Simulation summary

When a neutral N vacancy (site 6 of 7) in Al8N7P in Cm (32-atom cell, from the pure elements) is calculated with r2SCAN meta-GGA, the formation energy is 4.55 eV.
When a neutral B interstitial defect (B_{i}) in PtLaAs in #194 (supercell size: 24 atoms, reference: pure elements) is calculated with r2SCAN+SOC (remark: doubtful: it includes the strain energy of another functional's geometry), the formation energy is 2.09 eV.
We ran r2SCAN meta-GGA on a neutral vacancy on the O sublattice (V_{O}) (site 4 of 4) in monazite-type europium phosphate (supercell size: 24 atoms, reference: pure elements) and found that its formation energy is 3.64 eV.
When a neutral He interstitial defect (He_{i}) in Y2SSe2 in #63 (supercell size: 30 atoms, reference: pure elements) is calculated with optPBE-vdW (remark: doubtful: it includes the strain energy of another functional's geometry), the formation energy is 1.01 eV.
When a neutral C interstitial defect (C_{i}) in SnAg2Au9 in #123 (supercell size: 24 atoms, reference: pure elements) is calculated with vdW-DF3-opt1 (remark: doubtful: it includes the strain energy of another functional's geometry), the formation energy is 3.79 eV.
We ran HSE06 hybrid DFT on a neutral N vacancy (site 5 of 6) in Zr2TiNb3N6 in P3m1 (48-atom cell, from the pure elements) (remark: doubtful: it includes the strain energy of another functional's geometry) and found that its formation energy is 2.76 eV.
When a neutral vacancy on the Y sublattice (V_{Y}) in ZnIr3Y2 in #166 (supercell size: 24 atoms, reference: pure elements) is calculated with r2SCAN-L (remark: doubtful: it includes the strain energy of another functional's geometry), the formation energy is 2.39 eV.
We ran r2SCAN+rVV10 on neutral interstitial Zr (Zr_{i}) in Al8NiZr2 in #123 (supercell size: 44 atoms, reference: pure elements) and found that its formation energy is -0.11 eV.
We ran r2SCAN meta-GGA on a neutral As vacancy (next to 2 Al and 2 In) in In3AlAs2Sb2 in Pmm2 (32-atom cell, from the pure elements) and found that its formation energy is 3.32 eV.
We ran DFT (PBEsol) on a neutral vacancy on the Pd sublattice (V_{Pd}) in NiPd2Sc in #123 (supercell size: 32 atoms, reference: pure elements) and found that its formation energy is 2.02 eV.
When a neutral H interstitial defect (H_{i}) in PtCo2FeN in #123 (supercell size: 30 atoms, reference: pure elements) is calculated with WC (remark: doubtful: it includes the strain energy of another functional's geometry), the formation energy is -0.11 eV.
We ran r2SCAN meta-GGA on a neutral N vacancy in a sheet of PdN2O6 (36-atom cell, from the pure elements) and found that its formation energy is 1.98 eV.
We ran mBEEF on a neutral vacancy on the Li sublattice (V_{Li}) in elpasolite AlLiK2H6 (supercell size: 40 atoms, reference: pure elements) and found that its formation energy is 2.79 eV.
When neutral antisite Pt on the Si sublattice (Pt_{Si}) in PtZr2Si2 in #71 (supercell size: 35 atoms, reference: pure elements) is calculated with DFT (PBEsol), the formation energy is 0.69 eV.
When neutral antisite Sr on the Cd sublattice (Sr_{Cd}) in Cd2SrK2O4 in #12 (supercell size: 27 atoms, reference: pure elements) is calculated with r2SCAN meta-GGA, the formation energy is -2.26 eV.
We ran r2SCAN meta-GGA on a neutral Ga-on-Y antisite (next to 1 Ga, 12 Ni and 3 Y) in Y3Ni8Ga in Cm (36-atom cell, from the pure elements) and found that its formation energy is 0.68 eV.